{"formula": "Sr2YCu2CoO7", "sg": "Fmmm, orthorhombic", "xc": "r²SCAN+U", "calculated minimum vertical gap between the valence and conduction bands [eV]": 0.84}
{"formula": "LaRh6Ge4", "sg": "P-6m2, hexagonal", "xc": "r2SCAN", "atomic volume [Å³ per atom]": 15.7}
{"formula": "LaCo2Al3", "sg": "Cmcm, orthorhombic", "xc": "r2SCAN", "nearest-neighbour Co–Al distance [Å]": 2.42, "nearest-neighbour La–Al distance [Å]": 3.25}
{"formula": "CaNiIr", "sg": "Imma, orthorhombic", "xc": "r2SCAN", "atomisation energy per atom including spin-orbit effects [eV per atom]": 4.74}
{"formula": "Pt4Cu3Sb", "sg": "I4/mmm", "xc": "r2SCAN", "occupation n_5d per Pt atom": 9.1, "barycentre of the filled part of the Pt 5d band referenced to the Fermi energy [eV]": -3.52, "occupation n_3d per Cu atom": 9.8, "barycentre of the filled part of the Cu 3d band referenced to the Fermi energy [eV]": -2.54, "occupation n_5s per Sb atom": 1.6, "barycentre of the filled part of the Sb 5s band referenced to the Fermi energy [eV]": -10.89}
{"formula": "V3W(PO4)6", "sg": "P1, triclinic", "xc": "r²SCAN+U", "net magnetic moment μ [Bohr magnetons per atom]": 0.09}
{"formula": "LiFe(SeO4)Cl", "sg": "P2_1/m, monoclinic", "xc": "r²SCAN+U", "electron DOS mass m_de [mₑ]": 0.68, "electron effective density of states (Nc) at room temperature [cm⁻³]": 1.4e+19, "energy difference from the first conduction band to the next with the same spin [eV]": 0.43, "m_h* (DOS) [mₑ]": 23, "300 K effective density of valence-band states N_V [cm⁻³]": 2.8e+21, "separation of the two highest valence bands in the VBM spin channel [eV]": 0.00}
{"formula": "La2CrRh3As4", "sg": "P-4m2, tetragonal", "xc": "r2SCAN", "occupation n_5d per La atom": 2.2, "barycentre of the filled part of the La 5d band referenced to the Fermi energy [eV]": -2.79, "occupation n_4f per La atom": 0.2, "barycentre of the filled part of the La 4f band referenced to the Fermi energy [eV]": -1.84, "occupation n_3d per Cr atom": 4.9, "barycentre of the filled part of the Cr 3d band referenced to the Fermi energy [eV]": -2.26}
{"formula": "SrIr4Ga2Ge4", "sg": "I-42m, tetragonal", "xc": "r2SCAN", "occupation n_4s per Ge atom": 1.5, "Ge 4s-band center vs. VBM (occupied states) [eV]": -8.84, "occupation n_4p per Ge atom": 2.7, "Ge 4p-band center vs. VBM (occupied states) [eV]": -3.55}
{"formula": "Ca2PdPtSn4", "sg": "Amm2, orthorhombic", "xc": "r2SCAN", "mean Bader atomic volume of calcium [Å3]": 14.5, "mean Bader atomic volume of palladium [Å3]": 23.3, "mean Bader atomic volume of platinum [Å3]": 26.9, "mean Bader atomic volume of tin [Å3]": 26.6}
{"formula": "Mg2SnVO6", "sg": "P1, triclinic", "xc": "r²SCAN+U", "mean Bader atomic volume of magnesium [Å3]": 4.6, "mean Bader atomic volume of tin [Å3]": 10.1, "mean Bader atomic volume of vanadium [Å3]": 7.0, "mean Bader atomic volume of oxygen [Å3]": 13.1}
{"formula": "Sc8Ni2In", "sg": "C2/m", "xc": "r2SCAN", "ΔE_f [eV per atom]": -0.27}
{"formula": "Y3Zn2Al", "sg": "P4/mmm", "xc": "r2SCAN", "intensity reflection coefficient at 450 nm [%]": 53, "intensity reflection coefficient at 550 nm [%]": 54, "intensity reflection coefficient at 633 nm [%]": 55, "intensity reflection coefficient at 650 nm [%]": 55}
{"formula": "Ba2Pd5Ge4", "sg": "Cmce, orthorhombic", "xc": "r2SCAN", "mean Bader atomic volume of barium [Å3]": 26.6, "mean Bader atomic volume of palladium [Å3]": 20.7, "mean Bader atomic volume of germanium [Å3]": 18.9}
{"formula": "La3AsTe6", "sg": "Cmc2_1, orthorhombic", "xc": "r²SCAN+rVV10", "⟨q_Bader⟩(La) [e]": 1.72, "⟨q_Bader⟩(As) [e]": 0.22, "⟨q_Bader⟩(Te) [e]": -0.90}
{"formula": "MnCoNi2", "sg": "P4/mmm, tetragonal", "xc": "r2SCAN", "ratio of absorption cross-section to particle volume for a small sphere suspended in water at wavelengths of 400 to 700 nm [μm²/μm³]": 13, "ratio of absorption cross-section to particle volume for a small sphere suspended in water at wavelengths of 700 to 1350 nm [μm²/μm³]": 5.9}
{"formula": "C10H14O5", "sg": "Cc, monoclinic", "xc": "r²SCAN+rVV10", "atomic volume [Å³ per atom]": 8.1}
{"formula": "MgZnGa2", "sg": "P4/mmm", "xc": "r2SCAN", "ratio of absorption cross-section to particle volume for a small sphere suspended in water at wavelengths of 400 to 700 nm [μm²/μm³]": 4.4, "ratio of absorption cross-section to particle volume for a small sphere suspended in water at wavelengths of 700 to 1350 nm [μm²/μm³]": 1.5}
{"formula": "SrV2F6", "sg": "P-31m, trigonal", "xc": "r²SCAN+U", "maximum local spin magnetic moment μ_spin within a sphere [Bohr magnetons]": 2.27}
{"formula": "Na2CuAlP2", "sg": "Ibam, orthorhombic", "xc": "r2SCAN", "Cu quadrupolar coupling magnitude [MHz]": 2.82, "highest Cu NQR frequency [MHz]": 1.52, "zz component of the Al electric-field-gradient tensor in its principal axis system [×10²¹ V/m²]": -0.148, "electric field gradient asymmetry η at the aluminum nucleus": 0.53, "Al quadrupolar coupling magnitude [MHz]": 0.526, "highest Al NQR frequency [MHz]": 0.150}
{"formula": "Ni3Ir7", "sg": "C2/m, monoclinic", "xc": "r2SCAN", "Ni 3d contribution to N(E_F) in states per eV per Ni atom": 0.83, "Ir 5d contribution to N(E_F) in states per eV per Ir atom": 0.92}
{"formula": "Nb2Mn21B6", "sg": "Fm-3m, cubic", "xc": "r2SCAN", "zz component of the Nb electric-field-gradient tensor in its principal axis system [×10²¹ V/m²]": 1.47, "electric field gradient asymmetry η at the niobium nucleus": 0.10, "Nb quadrupolar coupling magnitude [MHz]": 11.4, "highest Nb NQR frequency [MHz]": 1.90, "zz component of the B electric-field-gradient tensor in its principal axis system [×10²¹ V/m²]": 0.46, "electric field gradient asymmetry η at the boron nucleus": 0.28}
{"formula": "La4Ag3Au", "sg": "Pm, monoclinic", "xc": "r2SCAN", "ħω_p (intraband, unscreened) [eV]": 2.43, "minimum unscreened plasma energy over polarizations [eV]": 2.24, "lowest bulk plasmon energy [eV]": 10.88, "plasmonic figure of merit −ε′/ε″ at 633 nm": 0.66, "absorptance averaged over the solar spectrum in the opaque limit [%]": 39, "visible light transmission (VLT) through a 10 nm film [%]": 39}
{"formula": "CrNi2Pt9", "sg": "P4/mmm, tetragonal", "xc": "r2SCAN", "calculated energy gap including spin-orbit interaction [eV]": 0.00}